Calculated properties

According to SevenNet-0 (machine-learned potential), monoclinic MnFe2CoB2 (Cm) has a Hill shear modulus of 90.89 GPa, an isotropic Young's modulus in the Voigt–Reuss–Hill (VRH) scheme of 234.9 GPa, a ν_H of 0.292, a longitudinal sound velocity v_l (polycrystalline) of 6.346 km/s, a polycrystalline transverse sound velocity of 3.436 km/s and an elastic Debye temperature θ_D of 551.2 K. At the DFT-PBEsol level, monoclinic HfPt3Te8 (C2/m) shows a density of electronic states g(E) within roughly 0.4 eV on either side of the Fermi level of 0.416 states/eV per atom. At the PBEsol+SOC level, rhombohedral SbTe3 (R3m) (remark: doubtful: it includes the strain energy of another functional's geometry) shows a ΔH_f of 0.0 eV/atom. At the PET-OMat-S (machine-learned potential) level, CoPtAl (P3m1) shows a bulk modulus of 163 GPa. At the DFT-PBEsol level, fcc Pt (pressurized to 16 GPa) shows a density of electronic states g(E) within roughly 0.2 eV on either side of the Fermi level of 1.656 states/eV per atom and a mean Fermi velocity ⟨v_F⟩ of 4.636 10⁵ m/s. At the MACE-MPA-0 (machine-learned potential) level, tetragonal TiNbCN (P4/mmm) shows a min. optical phonon freq. at Γ (imag. as negative) of 177.1 cm^-1. At the DFT (r2SCAN) level, rhombohedral ordered Sn1.5Ge1.5N4 (R3) shows a calculated band gap of 1.1 eV. At the DFT (LDA) level, hexagonal WMo2TaSe8 (P-6m2) shows a calculated band gap of 0.0 eV. At the DFT-PBEsol level, tetragonal Sr2ScAsO6 (P4/mmm) shows a crystallographic density D_x of 5.307 g/cm^3, an average nearest-neighbour interatomic distance of 2.059 angstrom, an a-axis lattice constant of 3.976 angstrom, a c-axis lattice parameter of 7.742 angstrom and an average of the 6 shortest interatomic distances from the As site of 1.905 angstrom. At the r2SCAN+rVV10 level, monoclinic ordered MoSe1.75Te0.25 (Pm) shows a calculated minimum direct energy gap of 1.089 eV. At the DFT (LDA) level, trigonal ordered ZrSSe0.5Te0.5 (P3m1) shows a density of electronic states g(E) within roughly 0.2 eV on either side of the Fermi level of 0.240 states/eV per atom. According to DFT (LDA), monoclinic YScTa2O8 (P2) has a ΔH_f of -3.6 eV/atom.